compound, case, theory, remark, result
α-cristobalite SiO2(101) with 4.9 single silanols per nm², "reaction O-WF5* + AcOH → O-WF4(OAc)* + HF (co-reactant's ligand exchange; following O-H* + WF6 → O-WF5* + HF; the grafted W is bonded to one O of the surface), 1.63 nm² cell", RPBE//r2SCAN+rVV10, r2SCAN+rVV10 missed its lab check on barriers; a lower path may exist, forward barrier from the adsorbed state 1.34 eV; energy of the transition state with respect to the infinitely separated reactants 1.09 eV; transition-state energy relative to the adsorbed products 0.48 eV; overall energy barrier including desorption (largest rise from any state to a subsequent one) 1.34 eV
Ge(001)-(2×1)-H surface, "reaction SiH3CH3(g) + H* → SiH2CH3* + H2(g) (exchange with a surface group; the two bonds swap partners) at a surface Ge atom, A = 2.56 nm² per surface cell", ωB97M-V//r2SCAN+rVV10 with a CCSD(T) cluster correction, not checked against measurements, E_a (relative to the adsorbed state) 2.65 eV; TS energy vs. separated reactants 2.32 eV; barrier for the back reaction of the adsorbed products 2.69 eV; overall energy barrier including desorption (largest rise from any state to a later one) 2.65 eV